DFT results

With r2SCAN meta-GGA, we obtain for LuNaO2 (No. 15) a density of 7.47 g/cm^3, an energy relative to the most stable decomposition products of -142 meV atom⁻¹ and an E_coh per atom of 5.83 eV atom⁻¹.

Calculations on InZnCdCu3 (No. 51) with r2SCAN meta-GGA yield a density of 9.00 g/cm^3, an energy relative to the most stable decomposition products of 11 meV atom⁻¹, an E_coh per atom of 2.82 eV atom⁻¹ and a density of states at the Fermi energy of 0.23 per eV per atom.

With r2SCAN meta-GGA, we obtain for BiBaRbF6 (No. 44) a density of 5.47 g/cm^3, an energy relative to the most stable decomposition products of 29 meV atom⁻¹ and an E_coh per atom of 4.37 eV atom⁻¹.

Calculations on Al4GaMo (No. 20) with r2SCAN meta-GGA yield a density of 5.00 g/cm^3, an energy relative to the most stable decomposition products of 20 meV atom⁻¹, an E_coh per atom of 4.04 eV atom⁻¹ and a density of states at the Fermi energy of 0.17 per eV per atom.

Calculations on Ni12Mo5Li2 (No. 71) with r2SCAN meta-GGA yield a density of 8.67 g/cm^3, an energy relative to the most stable decomposition products of 43 meV atom⁻¹, an E_coh per atom of 4.59 eV atom⁻¹ and a density of states at the Fermi energy of 0.70 per eV per atom.

With r2SCAN meta-GGA, we obtain for Co4SiP (No. 31) a density of 7.57 g/cm^3, an energy relative to the most stable decomposition products of 52 meV atom⁻¹, an E_coh per atom of 4.83 eV atom⁻¹ and a density of states at the Fermi energy of 0.24 per eV per atom.

Calculations on InAuO2 (No. 194) with r2SCAN meta-GGA yield a density of 9.68 g/cm^3, an energy relative to the most stable decomposition products of 26 meV atom⁻¹ and an E_coh per atom of 4.05 eV atom⁻¹.

With r2SCAN meta-GGA, we obtain for HgCu2S2 (No. 115) a density of 6.81 g/cm^3, an energy relative to the most stable decomposition products of 104 meV atom⁻¹, an E_coh per atom of 2.97 eV atom⁻¹ and a density of states at the Fermi energy of 0.13 per eV per atom.